Simulation summary

When a pair made of a B-site vacancy and a C-on-N substitution in zinc-blende BN (spin-1/2 center with charge -1, near-Cs symmetry) is calculated with r2SCAN on HSE06 geometries, the net spin on all the B atoms is -0.02 electrons, the net spin on all the C atoms is 0.00 electrons and the net spin on all the N atoms is 1.02 electrons.